Calculated properties

Formula & Symmetry & Case & Method & Remark & Result \\
\hline
LiSbSe$_{2}$ & I4$_{1}$/amd, tetragonal & +1.5% (100) biaxial strain & DFT (PBE) & - & strain energy per atom 2.999 meV atom⁻¹; mean in-plane stress σ$_{∥}$ (positive = tensile) 1.404 GPa \\
GeMoSi & I4mm, tetragonal & +1.5% uniaxial deformation along [110] & PET-OMAD-S (machine-learned potential) & - & strain energy per atom 3.434 meV atom⁻¹; axial stress under uniaxial loading (tensile positive) 5.170 GPa \\
AuCuSn$_{2}$ & P3m1, trigonal & -2% uniaxial deformation along [0001] & DFT (PBEsol) & doubtful & strain energy per atom 4.276 meV atom⁻¹; axial stress under uniaxial loading (tensile positive) -3.364 GPa \\
ordered In$_{0.5}$Ga$_{0.5}$N & P$\bar{4}$m2, tetragonal & -0.5% (001) biaxial strain & PET-OMAD-S (machine-learned potential) & - & strain energy per atom 0.394 meV atom⁻¹; mean in-plane stress σ$_{∥}$ (positive = tensile) -0.952 GPa \\
RuCuAl & F-43m & +1.5% biaxial strain in the (111) plane & RPBE & - & strain energy per atom 1.362 meV atom⁻¹ \\
Al$_{2}$LaLuO$_{6}$ & Imm2, orthorhombic & -1.5% (100) biaxial strain & MACE-MPA-0 (machine-learned potential) & - & strain energy per atom 6.377 meV atom⁻¹; mean in-plane stress σ$_{∥}$ (positive = tensile) -6.514 GPa \\
SnSi4C5 & Imm2 & -1.5% biaxial strain in the (001) plane & DFT (PBE) & - & strain energy per atom 6.327 meV atom⁻¹; mean in-plane stress σ$_{∥}$ (positive = tensile) -5.930 GPa \\
Ga$_{2}$InP$_{3}$ & Imm2, orthorhombic & +2% biaxial strain in (001), no Poisson relaxation & PET-MAD-S 1.6 (machine-learned potential) & - & strain energy per atom 8.670 meV atom⁻¹; mean in-plane stress σ$_{∥}$ (positive = tensile) 3.033 GPa \\